[DFT (LDA)] CsCl-type AuY (remark: without LO-TO splitting): top optical phonon = 110 cm-1
[MACE-MPA-0 (machine-learned potential)] TiSiC₂ (P6₃mc, #186) (remark: without LO-TO splitting): top optical phonon = 635 cm-1